First-principles data

YAl3 (No. 194), substitutional Al on the Y sublattice paired with a single Y vacancy
functional: PBEsol + transition-state theory with r2SCAN vibrations
remark: the same calculation in r2SCAN missed its lab check on diffusion in compounds
lg D of the migrating defect in the [001] direction (c axis), D in cm² s⁻¹, 300 °C: -24.8

otherwise H-covered Si(001)-2×1 with rebonded SB steps, reaction C2H4(g) → C2H4* (addition to dangling bonds; one C atom bonds to each site) at two neighbouring rebonded atoms at a step's foot (bare Si and bare Si), 4.73 nm² cell
functional: HSE06-D3(BJ)//r2SCAN+rVV10
remark: not checked against measurements
ΔE_rxn from the separated reactants to the product: -2.71 eV

Si–Si bond breaking by F⁻ attack on SiH2F-SiH3 in water (cluster model for Si), 3 added explicit waters, c(etchant) = 1 mol/L, along the associative path
functional: ωB97M-V/SMD//B3LYP-D4
remark: this method missed its lab check; the change with temperature is unreliable; rough, as its top isn't a saddle
ΔG‡(80 °C, largest rise from reactants or any earlier minimum): 69.4 kJ/mol
log10 k (Eyring, per bond, k in s⁻¹, 80 °C, 1 M etchant): 2.6

wurtzite AlN with Zn on 16.7% of the cation sites and Zr on 16.7% of the cation sites, (0001) film at +2% biaxial strain, one quasi-random Al32Zn8Zr8N48 cell
functional: r2SCAN+rVV10
remark: not checked against measurements
a lattice parameter: 3.285 Å
cell length c: 4.962 Å

wurtzite-structure GaN containing 12.5 at.% strontium and 12.5 at.% tin relative to total cations, 0 GPa, Ga36Sr6Sn6N48 quasirandom supercell, single configuration
functional: r2SCAN+rVV10
remark: this method missed its lab check; the gap is narrow, which makes responses unsure
high-frequency relative permittivity ε_∞ perpendicular to c: 6.16
optical dielectric constant along the c-axis: 6.30

SiC (No. 186), γ-line for a rigid shift of 1/3[2-1-10] on the (0001) plane, 4H structure, between shuffle planes, tensile normal strain of 3%, energy taken as an enthalpy under that constant normal stress
functional: HSE06 on r2SCAN geometries
remark: not checked against measurements
γ_usf with in-plane atomic positions held fixed and relaxation along the plane normal: 4170 mJ/m²

substitutional N at the O site in low-density amorphous InGaZnO4 (ρ = 5.24 g/cm³)
functional: HSE06 (relaxed in HSE06)
remark: a learned potential made the glass; not checked against measurements, and a related check on crystals missed
standard deviation over sites of the effective correlation energy U: 0.53 eV

reaction Mo((CH3)3CN)2(N(CH3)2)2* → Mo((CH3)3CN)(N(CH3)2)2* + (CH3)3CN* on Mo(110) precovered with 4.6 NH per nm², 1.75 nm² surface supercell
functional: rev-vdW-DF2
remark: this method missed its lab check on clean surfaces' barriers
activation energy from the adsorbed reactant: 0.64 eV
E_TS relative to the gas-phase reactant: -2.87 eV
change in apparent activation energy relative to the clean surface, both measured from the gas phase: 1.35 eV

isolated F adatom on Cu(100)
functional: PBEsol
remark: the same calculation in r2SCAN+rVV10 missed its lab check on barriers
hopping barrier along the easiest diffusion direction: 0.039 eV

wurtzite-structure AlN containing 6.25 at.% magnesium and 2.08 at.% molybdenum relative to total cations, 0 GPa, Al44Mg3MoN48 quasirandom supercell, single configuration
functional: HSE06
ε_11^S (static, ⊥ c): 8.19
ε_33^S (static): 10.10

Rh-on-Rh(111) thermal ALD (Rh(hfac)(CO)2 → B2H6), doses: 10 Pa for 2 s then 100 Pa for 10 s, with 5 s purges, hfac: hexafluoroacetylacetonate
functional: a mean-field microkinetic model on RPBE//rev-vdW-DF2 (worse than guessing on published processes)
remark: this model missed its lab check; the model has no sink for the precursor's carbon, so any that stays limits growth; saturation is unsure, as dense layers rebuild the surface; no growth of Rh, with solid B favoured; that may be false, as this functional puts deposition too far uphill; not yet steady
net Rh GPC at 400 °C: 0.00 atoms/nm²

gaseous AgS, name: silver monosulfide
functional: B2GP-PLYP-D3(BJ)//ωB97X-D3(BJ)
remark: not checked against measurements
first vertical ionization energy: 8.38 eV
AIE: 8.34 eV
vertical EA: 1.97 eV
adiabatic electron affinity (AEA): 1.98 eV
vertical detachment energy of the anion: 1.99 eV